DFT results

Compound & Space group & System & Method & Result \\
\hline
(100) PdKCsH4 surface & I-4m2, #119 & film thickness 15.2 Å & r²SCAN & electron affinity 1.7 eV \\
Co2P2O7 & C2/m & - & r²SCAN & density 4.137 g/cm³; mean distance to the nearest neighbour 1.621 Å; β of the conventional cell 102.9 ° \\